Calculated properties

* Hf₂TiGeO₈ [P2/m, No. 10], neutral V_O center (next to 1 Hf and 2 Ti), relative to the pure elements, supercell of 24 atoms: MS0 (remark: doubtful: it includes the strain energy of another functional's geometry) formation energy 6.18 eV
* K₂NaNbSe₄, (100) slab, ~12 Å thick, indexed on the ordered crystal's axes: LDA E_vac − E_CBM 4.23 eV